formula & symmetry & method & result \\
\hline
Ca2Ba2Sb2S & I4/mmm & r2SCAN+rVV10 shifted to the HSE06 gap & refractive index at 589 nm (across c) 3.56; refractive index at 589 nm (along c) 3.46 \\
DyHg2 & P6/mmm & r²SCAN & absorption of a small sphere in water (400 to 700 nm) 18 μm²/μm³; absorption of a small sphere in water (700 to 1350 nm) 6.0 μm²/μm³ \\